[r²SCAN+rVV10] atomic H adsorbed on hydroxylated wurtzite ZnO(0001), with 5.6 bridging OH per nm², adsorbate density 0.92 nm^-2 (remark: a self-trapped state could be lower; the gap nearly closes, so it's sensitive to the cell and method; the slab has an unscreened polarization field; a bond of the surface opens): net atoms-in-molecules (Bader) charge on the adsorbate = 0.63 e, adsorption-induced vacuum level shift = 0.02 eV, magnitude of the net Hirshfeld spin moment on the adsorbate = 0.00 Bohr magnetons